First-principles data

ZnGaAsS in R3m, temperature: 300
functional: Boltzmann equation in the hybrid HSE06
average lattice thermal conductivity at room temperature from the Boltzmann transport equation (HSE06): 19.55 W/(m K)
smallest eigenvalue of κ_lat (HSE06, phonon BTE, T = 300 K): 19.43 W/(m K)
ratio of κ_L along the most conductive direction to that along the least conductive at room temperature (Boltzmann transport, HSE06): 1.01
average phonon linewidth-to-frequency ratio at room temperature from the Boltzmann transport equation with HSE06: 1.40 %
off-diagonal fraction κ_OD/κ_L at room temperature from phonon Boltzmann transport at the HSE06 level: 1.00 %

CoGa2Al6 in P-62m
functional: r2SCAN
second-largest principal plasma energy ħω_p as a fraction of the largest: 0.52
solar absorptance of a flat surface: 31 %
visible light transmission (VLT) at 10 nm film thickness: 9 %
negative of the ratio of the real to the imaginary part of the permittivity at 633 nm: 0.136
optical reflectance for 633 nm light: 70 %
polarization-dependent reflectance difference (633 nm): 8 points